Computed values

GdPd3 [Pm-3m] by r2SCAN => real part of the dielectric function at 633 nm 15, ε2 at 633 nm 10
TlPb2InBr6 [R3] by r2SCAN+rVV10 => energy above hull (E_hull) 68 meV/atom, cohesive energy Ec 2.93 eV per atom, density 5.50 g/cm^3, SOC-corrected formation energy -0.846 eV per atom
TiCo6P4 [P-6m2] by r2SCAN => volume-normalized absorption cross section of a small nanosphere in water (400–700 nm) 11 μm²/μm³, volume-normalized absorption cross section of a small nanosphere in water (700–1350 nm) 3.6 μm²/μm³
TiNbGaC [P-6m2] by r2SCAN => shear modulus 116 GPa, Young's modulus 284 GPa, Poisson's ratio ν 0.23, density 6.62 g/cm^3, bulk modulus B 173 GPa, AU 0.06